The Se_O defect in baddeleyite (ZrO₂) (3-fold Zr-coordinated O site, mean distance 2.09 Å, total magnetic moment 0 μB for q = +8 and 1 μB for q = +7) was studied in r2SCAN meta-GGA (remark: it has rearranged away from the named sites; one charge is never the lowest (negative U); an unsure charge correction; the host also self-traps holes; from an extrapolated curve; such barriers missed their lab check, and real ones can be far lower), where its ΔEb for h⁺ capture (Marcus), initial charge state +7 equals 0.39 eV.

Within HSE06 hybrid DFT, the Be_C–V_C pair in cubic diamond (C) (μ_tot(q = -2) = 2 μB, μ_tot(q = -3) = 1 μB) (remark: an unsure charge correction; such barriers missed their lab check, and real ones can be far lower) is found to have a Marcus barrier for conduction-band electron capture by the -2 charge state of 0.10 eV.

The Hf_Ga–V_Ga pair in β-Ga₂O₃ (4-fold O-coordinated Ga site (mean distance 1.84 Å) and 4-fold O-coordinated Ga site (mean distance 1.84 Å), total magnetic moment 1 μB for q = -1 and 0 μB for q = -2, metastable configuration for q = -2) was studied in HSE06 hybrid DFT (remark: it has rearranged away from the named sites; one charge is never the lowest (negative U); the carrier changes its orbital on the way; the host also self-traps holes; such barriers missed their lab check, and real ones can be far lower), where its ΔEb for h⁺ capture (Marcus), initial charge state -2 equals 0.18 eV.

The Al_Ge–Al_Ge pair in diamond-cubic Ge (Fd-3m, #227) (μ_tot(q = -1) = 1 μB, μ_tot(q = -2) = 0 μB) was studied in HSE06 hybrid DFT (remark: the pair isn't bound at some charges; from an extrapolated curve; such barriers missed their lab check, and real ones can be far lower), where its Marcus barrier for conduction-band electron capture by the -1 charge state equals 0.17 eV, its hole capture barrier Eb (classical, CCD, initial charge state q = -2) equals 0.11 eV and its ΔEb for h⁺ capture (Marcus), initial charge state -2 equals 0.06 eV.

Within r2SCAN meta-GGA, the C_Si–V_N pair in β-Si₃N₄ (3-fold Si-coordinated N site, mean distance 1.73 Å, total magnetic moment 0 μB for q = +1 and 1 μB for q = 0) (remark: other motions may carry the capture; such barriers missed their lab check, and real ones can be far lower) is found to have a Marcus barrier for conduction-band electron capture by the +1 charge state of 0.61 eV.

Within DD-r2SCAN, the Hf_In–V_Ga pair in ZnGaInO₄ (P2/m, #10) (with cation order, In site, 6×O, ⟨d⟩ = 2.19 Å, m = 0 μB (q = +2), 1 μB (q = +1), metastable structures for q = +2 and q = +1) (remark: the same atoms are lower as another defect; the spin is unsure; may be a broken-symmetry spin state; the carrier's state changes on the way, so the curve is extrapolated; the carrier changes its orbital on the way; such barriers missed their lab check, and real ones can be far lower) is found to have a Marcus barrier for conduction-band electron capture by the +2 charge state of 0.47 eV.

Re on Ti's site in tetragonal SrTiO3 (I4/mcm) (net spin 0 μB at charge +3 and 1 μB at charge +2) was studied in HISS (remark: depends on the cell's size; may include a distortion of the host itself; such barriers missed their lab check, and real ones can be far lower), where its Marcus barrier for conduction-band electron capture by the +3 charge state equals 0.13 eV, its hole capture barrier Eb (classical, CCD, initial charge state q = +2) equals 0.37 eV and its ΔEb for h⁺ capture (Marcus), initial charge state +2 equals 0.35 eV.

The Zn_Hf defect in HfSiO₄ (I4₁/amd, #141) (μ_tot(q = -1) = 1 μB, μ_tot(q = -2) = 0 μB) was studied in HISS (remark: one charge is never the lowest (negative U); the carrier changes its orbital on the way; such barriers missed their lab check, and real ones can be far lower), where its ΔEb for h⁺ capture (Marcus), initial charge state -2 equals 0.01 eV.

Within HSE06 hybrid DFT, the Ca_Ga–P_N pair in wurtzite GaN (spin state with total moment 0 μB for defect charge +1 and 1 μB for defect charge 0, metastable form of the defect at charge 0) (remark: a lower electronic state was found; the carrier changes its orbital on the way; one vibration describes it poorly; such barriers missed their lab check, and real ones can be far lower) is found to have a Marcus barrier for conduction-band electron capture by the +1 charge state of 0.00 eV, a hole capture barrier Eb (classical, CCD, initial charge state q = 0) of 0.21 eV and a ΔEb for h⁺ capture (Marcus), initial charge state 0 of 0.06 eV.

The Zr_Ga defect in zinc-blende GaAs (F-43m, #216) (μ_tot(q = +1) = 0 μB, μ_tot(q = 0) = 1 μB) was studied in HISS (remark: such barriers missed their lab check, and real ones can be far lower), where its Marcus barrier for conduction-band electron capture by the +1 charge state equals 0.61 eV and its ΔEb for h⁺ capture (Marcus), initial charge state 0 equals 2.41 eV.

Within DD-r2SCAN, O on C's site next to a vacancy of C in 4H-SiC (P63mc) (on the hexagonal site of C and the quasi-cubic site of C, net spin 0 μB at charge 0 and 1 μB at charge -1, in a metastable form at charge 0) (remark: such barriers missed their lab check, and real ones can be far lower) is found to have a Marcus barrier for conduction-band electron capture by the 0 charge state of 0.00 eV.

Ti on Hf's site next to interstitial N in monoclinic HfO2 (P21/c) (net spin 1 μB at charge 0 and 0 μB at charge -1) was studied in r2SCAN meta-GGA (remark: one charge is never the lowest (negative U); the host also self-traps holes; such barriers missed their lab check, and real ones can be far lower), where its ΔEb for h⁺ capture (Marcus), initial charge state -1 equals 0.03 eV.